trigonal ditantalum nitride [P-3m1], free-standing [10-10] nanowire (d = 0.62 nm), wire stoichiometry Ta8N4, 12 atoms in the 1D unit cell by RPBE on rescaled r2SCAN geometries → maximum atomic magnetic moment 0.14 μB, lowest site magnetic moment (largest moment taken as positive) 0.00 μB, net magnetic moment per 12-atom cell (sum of atomic moments) 0.92 μB
Ti [P63/mmc], free-standing 0.7 nm thick (0001) film, 3 atomic layers by r²SCAN (remark: magnetic here, unlike the bulk, perhaps spuriously; functionals differ widely on its moments) → maximum atomic magnetic moment 0.97 μB, lowest site magnetic moment (largest moment taken as positive) -0.24 μB, net magnetic moment per 3-atom cell (sum of atomic moments) 1.70 μB
CoSi [P213], free-standing 0.76 nm thick (111) film, 12 atomic layers, unlike faces with the top one Co-terminated and cut 0.71 Å above the next Si layer, with 3 Cl atoms/nm² adsorbed in an ordered layer on the top face by RPBE on rescaled r2SCAN geometries (remark: functionals differ widely on its moments) → maximum atomic magnetic moment 0.72 μB, lowest site magnetic moment (largest moment taken as positive) -0.34 μB, net magnetic moment per 25-atom cell (sum of atomic moments) 4.37 μB
Ru2Al3 [I4/mmm], free-standing 0.63 nm diameter [100] nanowire, 7 atoms per repeat, as Al4Ru3 by RPBE on rescaled r2SCAN geometries (remark: its moments gain little, and may vanish with more k-points) → maximum atomic magnetic moment 0.09 μB, lowest site magnetic moment (largest moment taken as positive) 0.00 μB, net magnetic moment per 7-atom cell (sum of atomic moments) 0.19 μB